## cubic trimolybdenum silicide (Pm-3n), osmium diffusion by exchange with a vacancy, substituting for Mo, as a complex with a vacant Mo site
PBEsol on r2SCAN geometries results
remark: the same calculation in r2SCAN missed its lab check; an upper bound
diffusion activation energy at constant vacancy concentration: 2.55 eV

## non-crystalline Ga-Zn oxide of metal composition Ga:Zn = 2:1, O atom (bonded to 3 Ga and 1 Zn at 1.88 to 2.20 Å), defect-free, melt-quenched sample 5
HSE06 on r2SCAN geometries results
remark: such values missed their lab check; a learned potential made the glass
nuclear quadrupole coupling constant C_Q of ¹⁷O: 3.55 MHz

## gas-phase conversion of RhCl2I to RhClI2 via protonolysis by HI with release of HCl
ωB97M-V//ωB97X-D3(BJ) results
remark: this method missed its lab check on transition metals' reaction enthalpies; a ground state's spin is unsure
enthalpy change of the reaction at 298 K: -48.5 kJ mol⁻¹
Gibbs free energy change for the reaction at 100 °C and 1 bar: -44.1 kJ mol⁻¹
Gibbs free energy change for the reaction at 200 °C and 1 bar: -42.7 kJ mol⁻¹
Gibbs free energy change for the reaction at 300 °C and 1 bar: -41.3 kJ mol⁻¹
Gibbs free energy change for the reaction at 400 °C and 1 bar: -39.9 kJ mol⁻¹

## RhSi (Pnma), Ir migration by the vacancy mechanism, starting from Ir on Si's site and a vacancy of Si, whose lowest pair has Ir moved to Rh's site, axes b < a < c, rich limits set by the pure elements or spontaneous vacancies, ignoring other compounds
optB86b-vdW on r2SCAN geometries results
remark: the same calculation in r2SCAN missed its lab check; may not be converged with the cell's size; diffusion in real samples may be far faster
activation energy of diffusion with equilibrium vacancies, Rh-rich: 1.70 eV
activation energy of diffusion with equilibrium vacancies, Si-rich: 3.27 eV

## tetragonal zirconia, zirconium-site indium
DD-RSH-CAM results
remark: this method missed its lab check
ε(1-/1+) − E_v: 2.17 eV
E_c − ε(1-/1+): 4.47 eV

## monoclinic HfO2 (P21/c), Al on Hf's site next to La on Hf's site, charge -1, spin 1/2, about C1 symmetry, nucleus: Hf with 7 O at 2.06 to 2.21 Å, 3.06 Å from the atom with the most spin
HSE06 results
remark: this charge is never the stable one; the isotropic part lacks core polarization
¹⁷⁷Hf Fermi contact hyperfine interaction: -9.59 MHz
¹⁷⁷Hf anisotropic hyperfine parameter b (A∥ = a + 2b): -0.45 MHz

## gaseous Y(NH2)(NEtMe)2, name: amidobis(ethylmethylamido)yttrium
ωB97M-V//ωB97X-D3(BJ) results
energy of the rearranged cation relative to the cation at the neutral geometry: -0.62 eV

## non-crystalline In-Ga oxide of metal composition In:Ga = 1:5, Ga atom (with a share of the trapped electrons; neighbours O at 1.91, 1.99 and 2.03 Å; H at 1.72 Å; nearest metal In at 2.75 Å; 1.72 Å from the defect) at an O vacancy holding one H (charge -1; as H on metal; the missing O was bonded to 1 In and 2 Ga; nearest metals In at 1.9 Å, Ga at 2.0 Å, Ga at 2.8 Å, Ga at 3.5 Å and Ga at 3.6 Å)
HSE06 ΔSCF on r2SCAN geometries results
remark: not checked against measurements; a learned potential made the glass; it may ionize in a larger cell; metals trap two of the electrons, and in HSE06 such forms are almost never as stable as charge +1; without the cell's charged background, about 0.2 eV higher per unit of positive charge
core-electron binding energy shift ΔCEBE of Ga 2p from the Ga mean in the defect-free film: -0.74 eV

## wurtzite aluminum nitride, aluminum-site germanium adjacent to nitrogen-site oxygen, charge -1, spin 1/2, about C1 symmetry, nucleus: N with 3 Al at 1.82 to 1.84 Å, 2.33 Å from the atom with the most spin
r2SCAN on HSE06 geometries results
remark: this charge is never the stable one
quadrupolar coupling constant C_Q for nitrogen-14: 0.75 MHz
∫(ρ↑ − ρ↓) dV over the atom's Voronoi cell: 0.134 electrons

## diamond (carbon), boron interstitial defect, total magnetic moment 0 μB for q = -1 and 1 μB for q = -2, metastable configuration at q = -1
HISS results
remark: the same atoms are lower as another defect; this method missed its lab check
ε(2-/1-) − E_v: 5.24 eV
E_c − ε(2-/1-): 0.78 eV

## reaction Ir(EtCp)* + O* → Ir* + cyclo[C(CH2CH3)(O)CHCHCHCH]* on Ir(100)
harmonic transition-state theory on optB88-vdW//rev-vdW-DF2 results
remark: the same calculation in rev-vdW-DF2 missed its lab check on barriers; only an estimate, as no saddle converged
common logarithm of the rate constant of the forward reaction in s⁻¹ per site, at 200 °C and unit coverages: -16.0
common logarithm of the rate constant of the forward reaction in s⁻¹ per site, at 300 °C and unit coverages: -11.0
common logarithm of the rate constant of the forward reaction in s⁻¹ per site, at 400 °C and unit coverages: -7.6
300 °C reverse rate constant per site at unit coverages, log10(k/s⁻¹): -3.3

## ordered Hf0.5Zr0.5O2 (Pc), hafnium-site silicon adjacent to a vacancy on the oxygen sublattice, polar orthorhombic phase, Hf and Zr in alternate (001) planes, charge +2, at a 3-fold site of O, C1 symmetry, local vibrational mode: the 2nd highest of 2
r2SCAN results
remark: its lab check passed, but had no case like this; may lie within the host's longitudinal optical band
²⁸Si→³⁰Si isotope shift of the harmonic frequency for the defect's Si atom: -8.8 cm⁻¹
Δω_harm (¹⁶O → ¹⁸O at an O site 1.68 Å from the defect Si): -8.6 cm⁻¹

## Si3Ge (space group P-4m2) in which N replaces 2.08% of the Ge atoms (2.5×10²⁰ cm⁻³), ordered alloy, periodic neutral dopants, undoped r2SCAN lattice, site symmetry m, no SOC
TASK on r2SCAN geometries results
remark: not checked against measurements; another form is close in energy, and other methods may prefer it; one dopant per cell can't show mixed charge states
no. of free carriers per dopant (host conduction or valence band): 0.00

## five-coordinate site of GaF3(01-12), ligand transfer F* + SiCl2(CH3)2 → Cl* + SiFCl(CH3)2, which hands Cl to a top Ga atom (originally bonded to 5 F), in-plane supercell area: 2.01 nm2
HSE06-D3(BJ)//r2SCAN+rVV10 results
remark: not checked against measurements; the ligand ends on another atom
ΔE (most strongly bound state found → separated products): 1.25 eV

## hexagonal ruthenium (P6_3/mmc), C_i–S_Ru defect pair, 96-atom host supercell, defects separated by 2.45 Å, no host atom adjacent to both, 5 ruthenium atoms next to the carbon
r2SCAN results
offset Δr(S) from the lattice site: 0.65 Å

## Al vacancy near the interface of SiO2 on the polar faces of Al0.25Ga0.75N, IF 1, metal-face (0001) Al0.25Ga0.75N against SiO2, depth 3.1 Å in Al0.25Ga0.75N, NN: 4 N
HISS results
remark: one site in one model; the defect moves or rebonds away from this site; a broken-symmetry spin state; the same calculation in HSE06 missed its lab check
effective correlation energy U for defect charge q = +1: 1.05 eV

## amorphous In-Ga-Zn oxide (In:Ga:Zn = 3:1:1), O atom (bonded to 2 In and 1 Ga; 3.75 Å from the defect) at interstitial H (charge -1; as a hydroxyl; nearest metals Ga at 2.5 Å, In at 2.6 Å, In at 2.7 Å, Zn at 2.8 Å and In at 2.8 Å)
r2SCAN results
remark: not checked against measurements; a learned potential made the glass; it may ionize in a larger cell; metals trap two of the electrons, and in HSE06 such forms are almost never as stable as charge +1; without the cell's charged background, about 0.2 eV higher per unit of positive charge; with the core hole its sign may differ
initial-state ΔBE(O 1s) vs. the O mean in the defect-free film: 0.01 eV
change in the atom's initial-state O 1s binding energy on introducing the defect: -0.05 eV

## HfF4(100) with one added HfF4 unit, reaction Hf* + 4 F* + 4 HBr(g) → HfBr4(g) + 4 HF(g) at the added Hf atom (originally bonded to 6 F), 1.52 nm² cell
r2SCAN+rVV10 results
remark: this method missed its lab check on which materials etch
total reaction energy per atom removed: 2.87 eV

## one zirconium atom on free-standing monolayer 1H-MoSe2 with oxygen in place of one selenium of the upper face
r2SCAN+rVV10 results
remark: this method missed its lab check; a lower state that displaces an atom of the sheet isn't counted
−ΔE_ads at the most stable site, relative to the free atom: 4.18 eV
most favorable site energy measured from bulk zirconium: 1.78 eV
relative energy of the deepest site (zero: adatom on pristine sheet): -1.80 eV

## amorphous In-Ga-Zn oxide (In:Ga:Zn = 2:1:3), In atom (with a share of the trapped electrons; neighbours O at 2.16, 2.18, 2.23 and 2.39 Å; nearest metal Zn at 2.67 Å; 2.56 Å from the defect) at an O vacancy holding one H (charge -1; as H on metal; the missing O was bonded to 3 In; nearest metals In at 2.1 Å, In at 2.6 Å, In at 2.6 Å, Ga at 2.6 Å and Ga at 3.1 Å)
LAK on r2SCAN geometries results
remark: such values missed their lab check, which had only other elements; a learned potential made the glass; the structure isn't a minimum in HSE06; it may ionize in a larger cell; metals trap two of the electrons, and in HSE06 such forms are almost never as stable as charge +1
nuclear quadrupole interaction constant C_Q(¹¹⁵In): -316 MHz
electric-field-gradient (EFG) asymmetry η: 0.35

## non-crystalline Ga-Zn oxide of metal composition Ga:Zn = 1:5, O atom (bonded to 1 Ga and 3 Zn; 2.79 Å from the defect) at an O vacancy (charge +2; the missing O was bonded to 2 Ga and 1 Zn; nearest metals Zn at 2.3 Å, Ga at 2.9 Å, Ga at 2.9 Å, Zn at 3.0 Å and Zn at 3.2 Å)
LAK on r2SCAN geometries results
remark: such values missed their lab check; a learned potential made the glass; includes a lasting rearrangement of the glass
nuclear quadrupole coupling constant C_Q of ¹⁷O: 2.27 MHz

## reaction Ni(iPr-amd)2* → Ni(iPr-amd)* + iPr-amd* on Al/Ni-terminated NiAl(110) precovered with 1.8 CH3CH(CH2)CH3 per nm², 1.64 nm² cell, iPr-amd: N,N'-diisopropylacetamidinate
RPBE//rev-vdW-DF2 results
remark: the barrier may be far too high, as the path may not begin at the reactant's lowest pose; the surface itself rearranges; the layer rearranges into a higher form than its reference, and a lower one may exist; the clean surface was searched harder than the layer; it binds differently on the clean surface
ΔE_TS relative to the clean surface (gas-phase reference for both): 2.50 eV

## SrF2(111) slab, reaction Sr* + 2 F* + 2 SiI4(g) → Sr vacancy + SrI2(g) + 2 SiFI3(g) at a top Sr atom (originally bonded to 7 F), in-plane supercell area: 1.29 nm2
RPBE//r2SCAN+rVV10 results
remark: r2SCAN+rVV10 missed its lab check on which materials etch
total reaction energy per atom removed: 3.48 eV

## reaction SiH3Cl* → SiH3* + Cl* on Si-terminated tetragonal MoSi2(112) precovered with 3.6 (Cp) per nm², periodic surface cell of 1.65 square nanometres
r2SCAN+rVV10//rev-vdW-DF2 results
remark: the same calculation in rev-vdW-DF2 missed its lab check on clean surfaces' barriers; the layer rearranges into a higher form than its reference, and a lower one may exist; the barrier may be too high, as the path starts above the reactants' lowest state; the search may have missed a lower arrangement of the layer
reverse activation barrier from the separately adsorbed products: 1.81 eV

## cleavage of AlH3Cl* into AlH3* and Cl* on the Al/Cu-terminated (101) surface of θ-phase CuAl2
rev-vdW-DF2 results
remark: this method puts whole depositions too far uphill
reaction energy for separately adsorbed reactants and products: -0.19 eV

## 2H-MoS2 (P63/mmc) with Sb on 6.25% of the S sites (2.3×10²¹ cm⁻³), bulk layered crystal, periodic array of neutral dopants, at the undoped r2SCAN+rVV10 lattice, no spin-orbit coupling
TASK on r2SCAN+rVV10 geometries results
remark: not checked against measurements; the band edge that is followed isn't the host's outermost in this method; its carriers are neither clearly free nor bound
calculated ΔE_g on doping (host-like band edges): -0.210 eV

## Cl diffusion along the coincidence interface of Mo(001) with TiN(001), 8:9 coincidence cell, rotation angle 45°, TiN strained by -0.7% and -0.7%
r2SCAN results
remark: this method missed its lab check; an idealized interface
relative energy of substitutional Cl, referenced to the most stable Cl state there: 0.00 eV
ΔE(Cl_Mo–V_Mo) vs. the lowest-energy Cl configuration there: 0.38 eV
energy of the Cl interstitial/interstitialcy relative to the lowest-energy Cl configuration there: 1.30 eV

## the reaction SiH3Cl* → SiH2Cl* + H* on Ni/Si-terminated NiSi(111) precovered with 1.9 acac per nm², 1.54 nm² cell, acac: acetylacetonate
r2SCAN+rVV10//rev-vdW-DF2 results
remark: the same calculation in rev-vdW-DF2 missed its lab check on clean surfaces' barriers; getting through the layer probably has a higher barrier; the clean surface's cell may differ in width; the clean surface's value is doubtful; it binds differently on the clean surface; the top lies below the separated reactants or products
ΔE_TS relative to the clean surface (gas-phase reference for both): -0.29 eV

## a-In–Ga–Zn–O with cation ratio In:Ga:Zn = 1:2:1, O atom (bonded to 1 In and 2 Ga; 3.78 Å from the defect) at interstitial H (charge -1; as a hydroxyl; nearest metals Ga at 2.5 Å, In at 2.7 Å, In at 3.0 Å, Ga at 3.1 Å and Zn at 3.1 Å)
r2SCAN results
remark: such values missed their lab check; a learned potential made the glass; it may ionize in a larger cell; metals trap two of the electrons, and in HSE06 such forms are almost never as stable as charge +1
nuclear quadrupole coupling constant C_Q of ¹⁷O: 5.33 MHz
electric-field-gradient (EFG) asymmetry η: 0.81

## 4H-silicon carbide, carbon-site fluorine adjacent to silicon-site germanium, 4H polytype, charge -1, on the C site with 4 Si at 1.88 to 1.90 Å and the Si site with 4 C at 1.88 to 1.89 Å, atom: Ge with 3 C at 1.95 to 2.06 Å and 1 F at 2.48 Å, part of the defect
r2SCAN ΔSCF results
remark: such values missed their lab check
Ge 2p core-level binding energy shift relative to substitutional Ge on the Si site in charge state 0: -0.92 eV
initial-state Ge 2p binding-energy shift with respect to the Ge_Si defect with charge 0: -0.62 eV
final-state component of the Ge 2p CLS (vs. Ge_Si with q = 0): -0.30 eV

## cubic molybdenum (Im-3m), germanium as a solute on the (110) face, surface: vicinal (5 4 -1), unreconstructed, step direction: [1-11], terrace width: 11.5 Å, line density: 1 Ge per 8.1 Å of step, site: terrace center, top layer, substituting Mo
PBEsol results
remark: converged only to about 0.04 eV
work function change relative to the clean surface: -0.01 eV

## ordinary Si-Si bond with an additional nitrogen atom close to the interface between SiO2 and Si0.75Ge0.25(001) coherently strained to Si, located in Si0.75Ge0.25, interface 1 at a distance of 1.6 Å
HISS results
remark: one site in one model; the defect moves or rebonds away from this site; not checked against measurements
binding energy E_b referenced to an isolated N atom, positive for a bound state, with the defect charge unchanged at +1: 8.11 eV
binding energy (BE) relative to gas-phase atomic N (E_F − E_VBM = 0 in Si0.75Ge0.25, positive means bound): 7.09 eV
energy gain on capture of a neutral N atom from vacuum (Fermi level at the centre of the Si0.75Ge0.25 gap, positive if exothermic): 6.50 eV